Calculated properties

Calculations on Fe3NiB4 (space group Imm2) with MACE-MPA-0 (machine-learned potential) yield a formation energy from the elements of -0.32 eV atom⁻¹.
Calculations on W3TiS2Se6 (space group Pm) with PBE+D3(BJ) yield a formation energy from the elements of -0.72 eV atom⁻¹.